GGA-PBE run on O4SiZr (space group #3) finished: average distance from the Zr site to its 4 nearest neighbors = 1.964 angstrom
SCAN run on Ge2S5SbSc, sheet, +1% biaxial strain in its plane (remark: doubtful) finished: electron affinity = 5.7 eV
GW (G0W0 from PBE) run on tetragonal O3PbTi, -2.25% uniaxial strain along [001], other dimensions held finished: calculated bandgap energy = 3.5 eV
r²SCAN run on ThIrAl (space group P-62m), on the lattice of ThIrGa finished: DOS within ~0.2 eV of E_F = 0.570 states/eV per atom